| compound | system | theory | remark | A_iso(¹¹⁵In) [MHz] | ¹¹⁵In dipolar hyperfine coupling T (A∥ = A_iso + 2T) [MHz] |
|---|---|---|---|---|---|
| c-In2O3 | silver incorporated on the indium sublattice, charge +1, spin 1/2, on the In site with 6 O at a mean 2.18 Å, about Ci symmetry, nucleus: In with 6 O at 2.12 to 2.26 Å, 3.34 Å from the atom with the most spin, mean of 2 alike | DD-PBE0 on HSE06 geometries | the isotropic part lacks core polarization | -13.8 | 0.07 |
| zinc blende InP | sulfur incorporated on the phosphorus sublattice adjacent to a vacant phosphorus site, charge +1, spin 1/2, about C1 symmetry, nucleus: In with 2 P at 2.63 to 2.71 Å and 2 In at 3.22 to 3.23 Å, 3.22 Å from the atom with the most spin | PBEsol on HSE06 geometries | this charge is never the stable one; the isotropic part lacks core polarization | -85.1 | 54.4 |